Experiment gives undoped SiO2 (amorphous) a band gap of 8.8 eV (photoconductivity threshold taken as the gap).
Task: estimate the HSE06@PBE result for a Sb dopant on a Si site in silica (space group Fddd, no. 70) (on 1 of 12 sublattice sites).
Answer: computed largest energy gap near the Fermi level 3.735 eV, computed energy gap between occupied and unoccupied states 1.940 eV, total spin moment m_s of the cell 1 Bohr magnetons and largest single-site spin moment (m_max) 0.193 Bohr magnetons

Q: What does r2SCAN+D3(BJ) give for a Ti dopant on a Bi site (site 1 of 3) in Bi3SbSe3Te3 (space group P1, no. 1) (on 1 of 9 sublattice sites)?
A: The computed largest energy gap near the Fermi level is 0.351 eV and the computed energy gap between occupied and unoccupied states is 0.351 eV.